DFT results

With r2SCAN+rVV10, we obtain for PdBi2 [I4/mmm] a B_0 of 62 GPa.
Calculations on a (211)-oriented surface of intermetallic Mo₂Tc [I4/mmm] with r2SCAN+rVV10 yield a specific surface energy of 3.50 J/m².
With r2SCAN, we obtain for intermetallic TiVMnFe₅ [P4/mmm] a calculated band gap E_g of 0.00 eV.
Calculations on CuSeCl₅ [C2] (temperature: 300, bands: hse06, carriers: electrons, doping: 19) with strained cells' levels (r2SCAN, without spin-orbit coupling) yield a conduction-band deformation potential of 1.9 eV.
With r2SCAN with independent particles and G0W0's gap, where absorption reaches 1 per μm, we obtain for magnesium zinc selenide (Mg₁₃ZnSe₁₄) [P3m1] (gap: G0W0, wavelength: 589, thickness: 500) (remark: by direct transitions alone, 1.04 eV above the indirect gap) an E(α = 1 μm⁻¹) of 2.86 eV.
With AMSET without the carriers' screening of phonons (r2SCAN's bands fitted to HSE06's, with spin-orbit coupling), we obtain for Pt₄Ge₃SiTe₄ [R3] (temperature: 300, bands: hse06, carriers: holes, doping: 19) an AMSET-calculated hole mobility μ_h at 300 K of 1197 cm² V⁻¹ s⁻¹, a second-best-axis μ_p at 300 K computed with AMSET of 1128 cm² V⁻¹ s⁻¹, a relative contribution of polar optical phonons to hole scattering in the pure crystal at 300 K of 90 %, a 1/τ_POP (holes, pure crystal, 300 K) of 5.9 per ps, an AMSET-calculated mobility at 300 K for a hole concentration of 10¹⁹ cm⁻³ of 728 cm² V⁻¹ s⁻¹ and an electrical conductivity σ computed with AMSET for 10¹⁹ cm⁻³ hole doping at 300 K of 1166 S/cm.
With r2SCAN, we obtain for 4H-SiC a shear modulus of 202 GPa and an elastic modulus of 468 GPa. Experiment gives it a Young's modulus of 405 GPa (4-layer polytype, ceramic, mixed 4H/6H, powder with 3.36 wt% O, 3.15 g/cm3). Experiment gives SiC (α, P63mc) a shear modulus of 197 GPa.
Calculations on BaSnTeO₆ [P312] with r2SCAN yield a B_0 of 94 GPa.
With r2SCAN, from the optical spectrum, we obtain for scandium tungsten carbide (ScW₂C₃) [P6₃/mmc] an ω_p,intra of 4.33 eV.
With r2SCAN, we obtain for Sc₄TiTaMo₄C₁₀ [R3m] a shear modulus of 132 GPa and an elastic modulus of 339 GPa.
With r2SCAN+rVV10, we obtain for a (010)-oriented surface of ordered Sn₀.₅Ge₀.₅Se [P2₁/c] a specific surface energy of 0.26 J/m².
Calculations on patronite VS₄ [C2/c] with r2SCAN+rVV10 yield a calculated Kane energy at the minimum direct band gap of 0.01 eV.
Calculations on sodium copper titanium oxide (Na₂CuTiO₄) [P-1] with r2SCAN+U, with HSE06's ε∞ yield a static ε_r of 20.1.
Calculations on AlAsTe₃ [C2/m] with HSEsol yield a formation energy per atom of -0.26 eV per atom.
Calculations on monoclinic FeNbO₄ [P2/c] with HSE06, on the structure from r2SCAN+U yield a high-frequency dielectric constant ε_∞ of 5.56.
Calculations on CdSb₂I₂ [R-3m] with HSE06 yield a calculated minimum direct energy gap of 1.49 eV.